First-principles data

PBE gives Ru₂NbZrSi₂ in Pm (under uniaxial strain of +1% in the [100] direction) a lattice constant a of 6.671 Å, a lattice constant b of 3.716 Å, a lattice constant c of 11.25 Å, a density of 7.906 g/cm³, a mean distance to the nearest neighbour of 2.551 Å and a shortest distance from Nb to its first shell of neighbours of 2.659 Å.
PBE+U predicts that InMnHfF7 in Cmcm has a lattice constant a of 6.744 Å, a lattice constant b of 11.10 Å and a lattice constant c of 8.341 Å.
PBE gives spherocobaltite (CoCO₃) (under uniaxial strain of -1.5% in the [0001] direction) a lattice constant a of 4.701 Å, a lattice constant c of 14.83 Å, a density of 4.174 g/cm³, a mean distance to the nearest neighbour of 1.460 Å, a shortest distance from C to its first shell of neighbours of 1.295 Å and a longest distance from C to its first shell of neighbours of 1.295 Å. In the lab, unstrained CoCO3 (calcite type, R-3c) shows a = 4.662, c = 14.963 Å. In the lab, unstrained CoCO3 (sphaerocobaltite, R-3c) shows a density of 4.13 g/cm³.
PBEsol gives MoAg in Cmmm (-1.2% uniaxial strain along [100]) a lattice constant a of 3.369 Å, a lattice constant b of 4.040 Å, a lattice constant c of 4.629 Å, a density of 10.74 g/cm³, a mean distance to the nearest neighbour of 2.630 Å and a shortest distance from Ag to its first shell of neighbours of 2.630 Å.
PBE gives Ga₂Co₃Pr in P6/mmm a lattice constant a of 9.158 Å and a lattice constant c of 3.841 Å. In experiments on Ga2Co3Pr (P6/mmm), a = 8.885, c = 4.114 Å (HoNi2.6Ga2.4 type).
PBE gives alpha-MnTe in P63/mmc (remark: doubtful) a lattice constant a of 4.119 Å, a lattice constant c of 6.490 Å, a mean distance to the nearest neighbour of 2.879 Å, a shortest distance from Te to its first shell of neighbours of 2.879 Å and a longest distance from Te to its first shell of neighbours of 2.879 Å. As measured, it has a = 4.158 Å (NiAs type).
PBEsol predicts that MoSiC₂ in P3m1 (pressurized to 16 GPa) has a lattice constant a of 3.024 Å, a lattice constant c of 10.83 Å, a density of 5.736 g/cm³, a mean distance to the nearest neighbour of 1.887 Å, a shortest distance from C to its first shell of neighbours of 1.838 Å and a longest distance from C to its first shell of neighbours of 2.055 Å.
PBE predicts that InBP₂ in R3m ((0001) in-plane biaxial strain of +1%) has a lattice constant a of 3.720 Å, a lattice constant c of 18.83 Å, a density of 4.142 g/cm³, a mean distance to the nearest neighbour of 2.143 Å, a shortest distance from In to its first shell of neighbours of 2.455 Å and a longest distance from In to its first shell of neighbours of 2.542 Å.